DFT results

compound; symmetry; system; theory; remark; result; observed
Ir₂Ga; No. 10; neutral Ga monovacancy, 24 atoms per supercell; r²SCAN+SOC; -; mean density of states in a window of roughly ±0.4 eV centred on EF 0.690 states/eV per atom; -
IrCo; No. 166; (0001) slab, 8.3 Å thick; DFT (r2SCAN); -; workfunction 5.40 eV; -
CaLaNi₄Ge₂; No. 187; (112̄0) slab, 4.1 Å thick; hybrid DFT (HSE06); -; mean density of states in a window of roughly ±0.2 eV centred on EF 0.558 states/eV per atom; -
NbSn2; I4/mmm; (100) surface, 3.6 Å film; r²SCAN+SOC; -; workfunction 4.35 eV; -
Pb2ZrNbO6; R3m; Cu substituting for Pb (site 1 of 2), 1 in 8; DFT (r2SCAN); -; mean density of states in a window of roughly ±0.4 eV centred on EF 0.328 states/eV per atom; -
Ni3Sn; Pmmn; (001) surface, 13.5 Å film; DFT (PBEsol); -; mean density of states in a window of roughly ±0.2 eV centred on EF 0.899 states/eV per atom; -
Zn₂GaPN₄; No. 82; -; DFT-LDA; -; conduction-band effective mass 0.31 m0; -
TaW2S6; Cm; -; EV93; -; mean density of states in a window of roughly ±0.2 eV centred on EF 0.304 states/eV per atom; -
Sc₆ZnAl₅; No. 65; neutral N at an interstitial site, 36-atom cell, chemical potentials of the pure elements; hybrid DFT (HSE06); doubtful: it includes the strain energy of another functional's geometry; formation energy E_f -2.80 eV; -
ordered Mg₀.₈Zn₀.₂In; No. 2; (001) slab, 13.5 Å thick; hybrid DFT (HSE06); -; computed band gap 0.00 eV; -
Ta₃NbC₂N₂; No. 187; -; N12; doubtful: it includes the strain energy of another functional's geometry; formation enthalpy -0.67 eV/atom; -
TaSn₃S₆Se₂; No. 6; two-dimensional crystal, 1-layer; HISS; -; mean density of states in a window of roughly ±0.2 eV centred on EF 0.118 states/eV per atom; -
WAs₂; No. 12; Hf on the W site, on 1 of 12 sublattice sites; TM; doubtful: it includes the strain energy of another functional's geometry; substitution energy E_sub -1.84 eV; -
Sc3AuO6; P-1; (100) surface, 6.4 Å film; N12-SX; -; E_vac − E_VBM 6.78 eV; -
Zr₃VTe₈; No. 166; two-dimensional crystal, N = 2 layers; rVV10; -; workfunction 5.11 eV; -
Ca₂PtNiN; No. 123; -; DFT (r2SCAN); -; "a 4.969 Å; lattice parameter c 3.502 Å"; -
CeCu2In; Fm-3m; -; DFT (PBEsol); -; "mean density of states in a window of roughly ±0.2 eV centred on EF 1.259 states/eV per atom; average electron speed at the Fermi level 2.098 10⁵ m/s; spin polarization ratio near the Fermi energy 31.88 %; maximum site-projected spin moment 0.256 μB"; ordered moment = 0.1 μB (for Ce)
NbMnFeAl; No. 216; (110) slab, 8.3 Å thick; DFT (PBEsol); -; "average nearest-neighbor distance 2.486 Å; film thickness measured between the outermost atomic centers 6.449 Å; shortest nearest-neighbor distance 2.425 Å"; -
ZrPt₆Zn₅; No. 12; neutral Pt monovacancy (next to 4 Pt, 7 Zn and 1 Zr), 36-atom cell, chemical potentials of the pure elements; r²SCAN+SOC; doubtful: it includes the strain energy of another functional's geometry; formation energy E_f 1.73 eV; -
Cu2GaAlS4; I-42m; -; TASK; -; "computed largest spacing between adjacent energy levels near the Fermi level 1.896 eV; computed gap between the highest occupied and lowest unoccupied levels 1.896 eV"; -
ZrNiGe; Pnma; -; PBEsol+DMFT; -; "largest lasting magnetic moment of any d shell in the paramagnetic regime 0.053 μB; largest instantaneous d-electron local moment 1.014 μB; mass enhancement m*/m 1.170"; -
A15 Nb₃Ge; -; Fe on the Nb site, on 1 of 24 sublattice sites; MACE-MPA-0 (machine-learned potential); -; substitution energy E_sub 0.56 eV; -
Ge₂Si; No. 157; Mn on the Si site, on 1 of 12 sublattice sites; hybrid DFT (HSE06); doubtful; total magnetization of the cell 3 μB; -
Ir₃Ni₇; No. 12; (100) slab, 12.6 Å thick; DFT (PBEsol); -; computed band gap 0.00 eV; -
Hf3TiO8; Pm; N substituting for O (site 4 of 8), 1 in 32; hybrid DFT (HSE06); -; "computed largest spacing between adjacent energy levels near the Fermi level 2.378 eV; computed gap between the highest occupied and lowest unoccupied levels 2.378 eV; total magnetization of the cell 1 μB; maximum site-projected spin moment 0.705 μB"; -
Mg₂NbIr; No. 216; -; DFT (PBEsol); -; incompressibility 145 GPa; -
ScIn3Cr2O12; Amm2; -; hybrid DFT (HSE06); -; median energy of optical excitations 6.883 eV; -
ε-GaSe; -; In on the Se site (site 2 of 2), on 1 of 16 sublattice sites; HSE06+D3(BJ); doubtful: it includes the strain energy of another functional's geometry; substitution energy E_sub 3.71 eV; -
Li₂TlBiCl₆; No. 148; neutral Cl monovacancy, 30-atom cell, chemical potentials of the pure elements; hybrid DFT (HSE06); -; formation energy E_f 2.68 eV; -
Na₃H₂I; -; (100) slab, ca. 9 Å thick, in the ordered crystal's own setting, outermost Na sites occupied by Ag; PBEsol+D3(BJ); -; E_vac − E_VBM 5.38 eV; -
VSnS₄; No. 14; -; PBEsol+SOC; -; net magnetic moment μ 0.19 μB/atom; -
Sr₄Ti₄O₁₁; No. 25; -; PBEsol+DMFT; -; "largest lasting magnetic moment of any d shell in the paramagnetic regime 0.183 μB; largest instantaneous d-electron local moment 1.273 μB"; -